First-principles data

| Formula | Space group | observed | Theory | Heat of formation [eV atom⁻¹] |
|---|---|---|---|---|
| HfErN2 | P63/mmc, hexagonal | - | r2SCAN meta-GGA | -1.95 |
| Ga12MgLa5Ba2 | R-3m, rhombohedral | - | r2SCAN+rVV10 | -0.69 |
| V3B8 | P6/mmm, hexagonal | - | GGA-PBEsol | -0.59 |
| YMnBi2 | P4/nmm | - | r2SCAN meta-GGA | -0.50 |
| Al2GaAs3 | I-4m2, tetragonal | - | r2SCAN+rVV10 | -0.55 |
| CsNO3 | Pmmn, orthorhombic | CsNO3 (P31): formation enthalpy = -506 kJ/mol (298 K) | r2SCAN+rVV10 | -1.14 |
| Cu3NaS2 | Fd-3m, cubic | - | r2SCAN+rVV10 | -0.48 |
| W3Ge | P4/mmm, tetragonal | - | r2SCAN meta-GGA | 0.06 |